First-principles data

DFT-PBEsol run on ruthenium cobalt nickel silicide (RuCo2NiSi8) in Cm finished: E_f = -0.50 eV atom⁻¹
PBE+D3(BJ) run on BiAsSb6Se12 in Pm finished: E_f = -0.27 eV atom⁻¹
DFT (r2SCAN) run on InAlPSb in P3m1 (remark: doubtful: it includes the strain energy of another functional's geometry) finished: E_f = -0.33 eV atom⁻¹
DFT (r2SCAN) run on ordered GaTe0.5Se0.5 in P3m1, sheet, 1L (remark: doubtful: it includes the strain energy of another functional's geometry) finished: E_f = -0.53 eV atom⁻¹